compound, space group, system, method, remark, result
"initially clean NiSi(010) (Pnma setting, b the shortest axis) after adsorption of 7.1 Br/nm²", -, 1.13 nm² supercell, r2SCAN+rVV10, "a rebuilt layer, which a real surface needn't reach; from a provisional projection; the starting surface has a lower form", "mean back-bond ICOHP before the modification step for surface silicon that takes up 1 added Br (only bonds to nickel and silicon that remain intact) -2.22 eV; average ICOHP per intact back bond to Ni or Si on the modified surface, for surface Si coordinated by 1 added Br -2.29 eV"
amorphous InGaZnO4, -, "In atom (bonded to 6 O; 3.92 Å from the defect) at an O vacancy (charge 0; the missing O was bonded to 1 In and 3 Zn; nearest metals Zn at 1.6 Å, In at 1.7 Å, Zn at 1.8 Å, Zn at 2.8 Å and Zn at 3.3 Å)", LAK on r2SCAN geometries, "such values missed their lab check, which had only other elements; a learned potential made the glass; includes a lasting rearrangement of the glass; the sign means little, as η is near 1", quadrupole coupling constant C_Q of ¹¹⁵In -110 MHz
cyclo[CH(SiI2)CHCHCHCH]* → cyclo[CH(SiI)CHCHCHCH]* + I* on Si-terminated PtSi(011) (b < a < c), -, -, optB88-vdW//rev-vdW-DF2, not checked against measurements, reaction energy for separately adsorbed reactants and products -0.31 eV
tellurium–gold neutral-atom pair in isolation, -, "lowest electronic state found, classical scattering, repulsive part of the potential, vs. center-of-mass energy", scalar-relativistic PBE0, not checked against measurements, transport cross section at 100 eV 5.77 Å²; transport cross section at 300 eV 3.86 Å²; transport cross section at 1000 eV 2.25 Å²; transport cross section at 3000 eV 1.26 Å²
"Mo(110), with half a layer of O in threefold hollows (2×1)", -, "surface Mo atom (bonded to 2 O and 10 Mo, and to N of the adsorbate; 1.1 Å below the adsorbate-free surface's top heavy atom) beside intact adsorbed Sn(NMe2)4, coverage 0.89 per nm²", RPBE ΔSCF on r2SCAN+rVV10 geometries, "its lab check passed, but had no case like this", "Mo 3d5/2 binding energy (referenced to the Fermi level, calibrated to one measured line) 228.32 eV; binding energy offset of the molybdenum 3d5/2 photoemission peak from the substrate's own peak 0.42 eV"
adsorbate-free Ru(0001) surface, -, "ordered monolayer of the phosphonic acid C11H25O3P (R-PO(OH)2 → RPO3H* + ½ H2, R = undecyl), coverage 3.97 molecules nm⁻², 1 per surface cell", rev-vdW-DF2, -, count of tail torsion angles in the gauche state 0 per cell; ⟨N_bonds⟩ (molecule–surface) 3 per molecule; mean O_ads–Ru_surf bond length 2.25 Å
rutile SnO2, P42/mnm, "Zn on Sn's site next to a vacancy of O, charge 0", DFT (r2SCAN), such values missed their lab check, "O 1s binding energy shift relative to defect-free bulk in the initial-state approximation (single atom 2.0 Å from the defect centre) -0.07 eV; mean initial-state O 1s binding energy shift of 2 atoms at 2.2 Å from the defect centre, relative to the pristine crystal -0.60 eV; O 1s binding energy shift relative to defect-free bulk in the initial-state approximation (single atom 2.5 Å from the defect centre) -0.85 eV; initial-state O 1s core-level binding-energy shift relative to the perfect crystal (single atom 3.1 Å from the defect center, lower value of the 2 inequivalent sites at that distance) -0.82 eV; average initial-state O 1s core-level shift (CLS, binding-energy scale) from pristine bulk for 2 atoms in the shell 3.1 Å from the defect center, higher in value of the shell's 2 environments 0.34 eV; mean initial-state O 1s binding energy shift of 2 atoms at 3.2 Å from the defect centre, relative to the pristine crystal 0.26 eV"
"polar orthorhombic (Pca21) ZrO2 with Y on 12.5% of the cation sites and compensating vacancies on 3.12% of the O sites, with the dopants filling adjacent cation planes in turn, normal to the polar phase's a axis", -, "stress-free, Zr28Y4O62 cell", hybrid DFT (HSE06), not checked against measurements; the polar phase is strongly distorted, a-axis lattice parameter 5.258 Å; b 5.109 Å; c lattice parameter 5.117 Å